Calculated properties

β-Ga2O3 (C2/m) with Hf on 1.67% of the Ga sites (6.3×10²⁰ cm⁻³), periodic array of neutral dopants, site beside 6 O, at the undoped r2SCAN lattice, no spin-orbit coupling; r²SCAN (remark: the same calculation in HSE06 missed its lab check); E_F − E_V 3.834 eV; upward shift of the absorption onset energy 0.877 eV; m*_opt (electrons) 0.394 m_e; unscreened plasma energy ħω_p 1.49 eV
Si3Ge (P-4m2) with As on 6.25% of the Ge sites (7.5×10²⁰ cm⁻³), ordered alloy, periodic array of neutral dopants, at the undoped r2SCAN lattice, no spin-orbit coupling; r²SCAN (remark: the same calculation in HSE06 missed its lab check; the sampled k-points may miss some valleys); E_F − E_V 0.945 eV; m*_opt (electrons) 0.448 m_e; unscreened plasma energy ħω_p 1.52 eV
F-doped ZnO (P63mc, 6.25% of O sites substituted, 2.6×10²¹ cm⁻³), neutral dopants in a periodic supercell, undoped r2SCAN lattice parameters, without SOC; TASK on r2SCAN geometries (remark: the same calculation in HSE06 missed its lab check); E_F − E_V 3.490 eV; upward shift of the absorption onset energy 1.659 eV; m*_opt (electrons) 0.568 m_e; unscreened plasma energy ħω_p 2.54 eV
InGaZnO4 (R3m) with Si on 25% of the In sites (3.1×10²¹ cm⁻³), crystal with Ga and Zn in separate layers, periodic array of neutral dopants, at the undoped r2SCAN lattice, no spin-orbit coupling; TASK on r2SCAN geometries (remark: the same calculation in HSE06 missed its lab check); E_F − E_V 4.137 eV; upward shift of the absorption onset energy 1.475 eV; m*_opt (electrons) 0.716 m_e; unscreened plasma energy ħω_p 2.43 eV
P-substituted 4H-SiC (P63mc, dopant concentration 7.6×10²⁰ cm⁻³, 1.56% of Si positions), neutral impurity under periodic boundary conditions, cubic-like (k) site surrounded by 4 C, site-symmetry group 3m, cell held at the undoped r2SCAN lattice, without spin-orbit coupling; TASK on r2SCAN geometries (remark: the same calculation in HSE06 missed its lab check; another form is close in energy, and other methods may prefer it); E_F − E_V 3.231 eV; m*_opt (electrons) 0.425 m_e; unscreened plasma energy ħω_p 1.57 eV
Ta-substituted InGaZnO4 (R3m, 25% of the Ga sublattice, 3.1×10²¹ cm⁻³), crystal with separate Ga and Zn layers, neutral dopants in a periodic supercell, undoped r2SCAN lattice parameters, without SOC; r²SCAN (remark: the same calculation in HSE06 missed its lab check; the band is ill-defined, so it's taken as rigid; dopant states pin the Fermi level, so the carrier count is an estimate); E_F − E_V 4.127 eV; upward shift of the absorption onset energy 2.375 eV
4H-SiC (P63mc) with P on 1.56% of the C sites (7.6×10²⁰ cm⁻³), periodic array of neutral dopants, site beside 4 Si (hexagonal), at the undoped r2SCAN lattice, site symmetry 3m, no spin-orbit coupling; TASK on r2SCAN geometries (remark: the same calculation in HSE06 missed its lab check; another form is close in energy, and other methods may prefer it); E_F − E_V 3.204 eV; m*_opt (electrons) 0.401 m_e; unscreened plasma energy ħω_p 1.61 eV
InP (F-43m) with S on 6.25% of the P sites (1.2×10²¹ cm⁻³), periodic array of neutral dopants, at the undoped r2SCAN+rVV10 lattice, no spin-orbit coupling; TASK on r2SCAN geometries (remark: the same calculation in HSE06 missed its lab check; the band is ill-defined at some k-points; the sampled k-points may miss some valleys); E_F − E_V 2.589 eV; upward shift of the absorption onset energy 0.889 eV; m*_opt (electrons) 0.321 m_e; unscreened plasma energy ħω_p 2.30 eV